Calculated properties

## IrAl [Pm-3m, #221], randomly distributed substitutional Cl on Ir sites, Ir-site fraction 6%, overall site fraction 2.8/100
LDA on PBEsol geometries results
remark: many defects may have changed form on relaxing
density of states at the Fermi level: 0.18 states/(eV atom)

## Al3Sc [Pm-3m, #221], unsupported 1.18-nm-thick nanosheet with (111) faces, made, slab of 5 atomic layers, ordered O adlayer (3.5 atoms/nm²) on the top surface
RPBE on rescaled r2SCAN geometries results
DOS(E_F) normalised by the number of atoms in the conductor: 0.365 states/(eV atom)

## MoP [P-6m2, #187], unsupported nanowire of diameter 0.96 nm with its axis along [0001], made, 16 atoms per unit cell, composition Mo8P8
PBEsol on rescaled r2SCAN geometries results
remark: functionals differ widely on its moments
density of states at the Fermi level: 0.787 states/(eV atom)

## ZrN [Fm-3m, #225], randomly distributed substitutional Al on Zr sites, Zr-site fraction 6%, overall site fraction 2.9/100
LDA on PBEsol geometries results
density of states at the Fermi level: 0.33 states/(eV atom)

## Ta2N [P-3m1, #164], randomly distributed substitutional Cl on N sites, N-site fraction 36%, overall site fraction 12.1/100
DFT-PBEsol results
remark: the lattice partly rebuilt itself on relaxing; a cell changed shape, which a film might not allow; not fully relaxed
density of states at the Fermi level: 0.51 states/(eV atom)

## CuAl2 [I4/mcm], free-standing 1.1 nm thick (100) film, 11 atomic layers, both faces Al-terminated and cut 1.09 Å above the next Al layer
PBEsol on rescaled r2SCAN geometries results
density of states at the Fermi level: 0.350 states/(eV atom)

## Cu [Fm-3m, #225], unsupported 1.86-nm-thick nanosheet with (111) faces, made, slab of 9 atomic layers, ordered N adlayer (9 atoms/nm²) on the top surface
DFT-r2SCAN results
remark: the adsorbed layer is unstable against desorbing as molecules
DOS(E_F) normalised by the number of atoms in the conductor: 0.316 states/(eV atom)

## NiAl [Pm-3m, #221], unsupported 0.2-nm-thick nanosheet with (110) faces, made, 1-atomic-layer slab
DFT-r2SCAN results
density of states at the Fermi level: 0.493 states/(eV atom)

## amorphous Co20Al80, melt-quenched
DFT-PBEsol results
remark: a learned potential made the glass
N(E_F): 0.37 states/(eV atom)

## WSi2 [I4/mmm, #139], randomly distributed substitutional B on Si sites, Si-site fraction 18%, overall site fraction 12.2/100
r2SCAN on PBEsol geometries results
density of states at the Fermi level: 0.26 states/(eV atom)

## Ni2Si [Pnma, #62], randomly distributed substitutional Ni on Si sites, Si-site fraction 36%, overall site fraction 12.0/100
LDA on PBEsol geometries results
remark: a cell changed shape, which a film might not allow
density of states at the Fermi level: 0.83 states/(eV atom)

## CoSi [P213, #198], randomly distributed substitutional P on Si sites, Si-site fraction 6%, overall site fraction 3.1/100
r2SCAN on PBEsol geometries results
density of states at the Fermi level: 0.16 states/(eV atom)

## TiN [Fm-3m], free-standing 0.59 nm diameter [100] nanowire, 12 atoms per repeat, as Ti6N6
RPBE on rescaled r2SCAN geometries results
density of states at the Fermi level: 0.520 states/(eV atom)

## Cu3Al [Pmmn, #59], unsupported 0.21-nm-thick nanosheet with (100) faces, made, 1 atomic plane, in the a < b setting
RPBE on rescaled r2SCAN geometries results
density of states at the Fermi level: 0.453 states/(eV atom)

## Mo [Im-3m, #229], unsupported 2.9-nm-thick nanosheet with (110) faces, made, 13 ML thick
RPBE on rescaled r2SCAN geometries results
density of states at the Fermi level: 0.687 states/(eV atom)

## Nb [Im-3m, #229], unsupported 3.05-nm-thick nanosheet with (110) faces, made, 13 ML thick
RPBE on rescaled r2SCAN geometries results
density of states at the Fermi level: 1.51 states/(eV atom)